Calculated properties

Q: What does DFT (r2SCAN) give for orthorhombic La6Mg5Bi (space group Cmmm)?
A: The bare plasma frequency ωpl is 1.99 eV, the rms Fermi velocity ⟨v_F²⟩^(1/2) is 2.52 ×10⁵ m/s, the interconnect figure of merit ρλ is 32.6 ×10⁻¹⁶ Ω m², the plasma frequency along the direction where it is lowest is 1.86 eV, the maximum plasma frequency is 2.12 eV and the resistivity–mean free path product along the best axis is 28.4 ×10⁻¹⁶ Ω m².

Task: estimate the DFT (r2SCAN) result for Ca3LaPt4 (space group P4/mmm).
Answer: elastic stiffness C11 124 GPa, elastic stiffness C12 62.7 GPa, elastic stiffness C13 58.5 GPa, elastic stiffness C33 121 GPa, elastic stiffness C44 29.8 GPa and elastic stiffness C66 32.0 GPa